{"compound": "AuSr₂As", "space_group": "Amm2", "method": "hybrid DFT (HSE06)", "calculated least direct gap [eV]": 0.16, "calculated band gap with spin-orbit coupling [eV]": 0.00}
{"compound": "K2NaPuCl6", "space_group": "P21/c", "method": "r2SCAN+U", "calculated least direct gap [eV]": 2.06, "calculated band gap with spin-orbit coupling [eV]": 1.81}
{"compound": "Mn2P2S7", "space_group": "C2", "method": "hybrid DFT (HSE06)", "calculated least direct gap [eV]": 3.23}
{"compound": "InPtF₇", "space_group": "P2₁/c", "method": "hybrid DFT (HSE06)", "calculated least direct gap [eV]": 3.81, "calculated band gap with spin-orbit coupling [eV]": 3.66, "calculated least direct gap with spin-orbit coupling [eV]": 3.66}
{"compound": "Ag₂SrSiF₈", "space_group": "P2/m", "method": "hybrid DFT (HSE06)", "calculated least direct gap [eV]": 4.08, "calculated band gap with spin-orbit coupling [eV]": 4.04}
{"compound": "Rb₃SbO₄", "space_group": "I4̄2m", "method": "hybrid DFT (HSE06)", "calculated least direct gap [eV]": 4.22, "calculated band gap with spin-orbit coupling [eV]": 4.13, "calculated least direct gap with spin-orbit coupling [eV]": 4.22}
{"compound": "Ba2La2Ge4O13", "space_group": "C2/c", "method": "hybrid DFT (HSE06)", "calculated least direct gap [eV]": 5.62, "calculated band gap with spin-orbit coupling [eV]": 5.62}
{"compound": "MnY₃Na₃S₈", "space_group": "R3̄m", "method": "DFT (r2SCAN)", "calculated least direct gap [eV]": 1.03}
{"compound": "BiC3N3H6S6", "space_group": "P-1", "method": "hybrid DFT (HSE06)", "calculated least direct gap [eV]": 3.32, "calculated band gap with spin-orbit coupling [eV]": 2.69, "calculated least direct gap with spin-orbit coupling [eV]": 2.78}
{"compound": "C₆H₆KLiO₇", "space_group": "P1̄", "method": "hybrid DFT (HSE06)", "calculated least direct gap [eV]": 6.32, "calculated band gap with spin-orbit coupling [eV]": 6.29}
{"compound": "Er₂SmCs₃Se₆", "space_group": "C2/m", "method": "hybrid DFT (HSE06)", "remark": "4f levels left out", "calculated least direct gap [eV]": 3.03}
{"compound": "Li4TiTcO6", "space_group": "C2", "method": "DFT (r2SCAN)", "calculated least direct gap [eV]": 1.79}